First-principles data

Bi$_2$O$_2$Se(101) in I4/mmm, No. 139, 7.4 Å thick | HSE06@PBE | EA: 2.75 eV
HfTiO4 in P21/m | DFT-PBE | lattice constant a: 6.046 Å | b: 3.634 Å | lattice constant c: 6.972 Å | calculated density: 6.790 g/cm^3 | average nearest-neighbor distance ⟨d$_{NN}$⟩: 1.913 Å | conventional unit cell angle β: 112.0 °; vs expt.: HfTiO4 (Pbcn): density 7.21 g/cm³
Al$_2$GaAs$_3$(100) in I$\bar{4}$m2, No. 119, 6.1 Å thick | revPBE | ionization potential: 5.06 eV
sinoite (Si$_2$N$_2$O) | PW91 (remark: doubtful: it includes the strain energy of another functional's geometry) | ΔE$_f$: -1.67 eV/atom; vs expt.: formation enthalpy -925 kJ/mol (sinoite, 298.15 K)
Pt3AuAg in P-1 | PET-OMat-S (machine-learned potential) | ΔE$_f$: 0.02 eV/atom
B1 SrS(001), 8.9 Å thick | DFT (LDA) | surface energy γ: 0.51 J/m²
ordered Ge$_{0.5}$Si$_{0.5}$O$_2$ in P2$_1$/c, No. 14, $\mathrm{Ag_{Si}}$ defect, site fraction 1/6 | DFT (LDA) | total spin moment per cell: 1 μ_B | highest spin moment of any atom: 0.341 μ_B
WTaS$_2$Se$_2$ in P3m1, No. 156, $\mathrm{Cl_{S}}$ defect (next to 3 W), site fraction 1/8 | r²SCAN+D3(BJ) | lattice constant a: 3.313 Å | lattice constant c: 12.46 Å | mean dopant–neighbour distance over the 3 closest atoms: 2.508 Å | relative change in volume per atom: -1.267 %
InMg$_5$ in P$\bar{6}$2m, No. 189, neutral $\mathrm{V_{Mg}}$ defect (next to 3 In and 9 Mg), 36 atoms per supercell | DFT-r2SCAN | density of states within about 0.4 eV of the Fermi energy: 0.346 states/eV per atom
WVO$_4$ in Pc, No. 7 | DFT-PBEsol | net magnetization: 0.18 μB per atom
cubic ReO$_3$ | DFT-PBEsol | density of states within about 0.4 eV of the Fermi energy: 0.217 states/eV per atom
Al$_4$Ti, (100) slab, thickness ≈ 11 Å, indexed as {210} in the underlying cubic cell | DFT-PBE | density of states within about 0.2 eV of the Fermi energy: 0.550 states/eV per atom
HfTiSn2S8 in C2/m, Sb substituting for S (next to 1 Hf and 2 Sn), 1 in 16 | DFT-PBE | lattice constant a: 13.04 Å | b: 7.863 Å | lattice constant c: 7.248 Å | mean dopant–neighbour distance over the 3 closest atoms: 2.532 Å | relative change in volume per atom: 8.317 %
Ni$_3$CoSi$_8$ in Pm$\bar{3}$m, No. 221, neutral $\mathrm{Si_{i}}$ defect, 24 atoms per supercell | DFT-PBE | maximum host-atom displacement Δr$_{max}$: 0.326 Å
Al$_2$RhOs(110) in Fm$\bar{3}$m, No. 225, 16.9 Å thick | PET-OMat-S (machine-learned potential) | surface energy γ: 2.18 J/m²
Ga$_2$InN$_3$ in P6$_3$mc, No. 186, neutral $\mathrm{V_{In}}$ defect, 36 atoms per supercell | DFT-PBE | mean outward relaxation of the nearest neighbours around the defect: 0.065 Å | maximum host-atom displacement Δr$_{max}$: 0.207 Å
AlB2-type YB$_2$ in P6/mmm, No. 191, $\mathrm{C_{B}}$ defect, site fraction 1/16 | DFT-PBEsol | density of states within about 0.4 eV of the Fermi energy: 0.317 states/eV per atom
ordered Sn$_{0.5}$Ge$_{0.5}$Se in Pmn2$_1$, No. 31, $\mathrm{Te_{Se}}$ defect (next to 3 Sn), site fraction 1/16 | PBE0@PBE | theoretical largest energy gap near the Fermi level: 1.429 eV | theoretical HOMO-LUMO energy gap ΔE$_{HL}$: 1.429 eV
AlGa$_2$Li$_3$S$_5$O in Cm, No. 8 | WC (remark: doubtful) | harmonic average of the effective mass of holes over crystal directions: 0.685 m_0
ordered Mg$_{0.5}$Zn$_{0.5}$O in R3m, No. 160 | DFT-PBEsol | cell volume per atom: 11.9 Å^3/atom
GeSb$_2$Se$_2$Te$_2$(11$\bar{2}$0) in R$\bar{3}$m, No. 166, 8.5 Å thick | DFT-PBEsol | average nearest-neighbor distance ⟨d$_{NN}$⟩: 2.649 Å | separation of the film's two opposite outermost atomic planes: 6.820 Å | min. internuclear distance: 2.519 Å
W$_4$Ti(010) in Fmmm, No. 69, 4.5 Å thick | DFT-PBEsol | work function: 4.73 eV
GaScN2 in P4/mmm | DFT-PBE | lattice constant a: 3.120 Å | lattice constant c: 4.448 Å | calculated density: 5.470 g/cm^3 | average nearest-neighbor distance ⟨d$_{NN}$⟩: 2.207 Å | mean nearest-neighbour (NN) distance of nitrogen for a coordination number of 6: 2.212 Å
GaIn$_5$Sb$_3$As$_3$ in Cm, No. 8 | PBEsol+D3(BJ) | theoretical bandgap energy: 0.00 eV